Computed values

Mg2Zr3 (space group R-3m, no. 166) by MACE-MPA-0 (machine-learned potential) (remark: without LO-TO splitting) → ω_max(Γ) 264 1/cm